Q: What does LDA give for a 2D form of monoclinic Sb₆STe₈ [C2/m] (1 layer thick)?
A: The harmonic mean of the directional hole effective masses is 0.418 m₀.

Task: estimate the r²SCAN result for Sr3SnHfTiO9 [Amm2].
Answer: harmonic mean of the directional hole effective masses 1.287 m₀

Task: estimate the PBEsol result for monoclinic Al₄Li₃NaO₈ [C2].
Answer: harmonic mean of the directional hole effective masses 2.661 m₀, Voigt–Reuss–Hill shear modulus 45.28 GPa, Hill Young's modulus E_H 116.5 GPa, Γ-point frequency of the computational cell's topmost phonon branch 853.9 cm-1, mixing enthalpy with respect to P41212 LiAlO₂ and P41212 NaAlO₂ 21.36 meV/atom and Hill-averaged Poisson ratio 0.286

Task: estimate the r²SCAN+rVV10 result for rhombohedral GeBi₂Te₄ [R3m].
Answer: harmonic mean of the directional hole effective masses 0.647 m₀